Computed values

According to DFT-r2SCAN, AlCdAgTe3 (Cm, #8) (remark: doubtful) has a directional harmonic mean hole mass ⟨1/m_h*⟩⁻¹ of 0.637 mₑ.
At the vdW-DF-cx level, ZnCdMgSe3 (P6_3mc, #186) (at 6 GPa) shows a directional harmonic mean hole mass ⟨1/m_h*⟩⁻¹ of 0.354 mₑ.
According to DFT-r2SCAN, Ca2CdZnSe4 (I-42m) has a directional harmonic mean hole mass ⟨1/m_h*⟩⁻¹ of 1.667 mₑ.
At the DFT-r2SCAN level, Ag3PSe4 (Pmn2_1, #31) (-0.8% biaxial strain in the (100) plane) shows a directional harmonic mean hole mass ⟨1/m_h*⟩⁻¹ of 0.959 mₑ, an elastic strain energy of 0.746 meV per atom and a mean in-plane stress (negative in compression) of -0.585 GPa.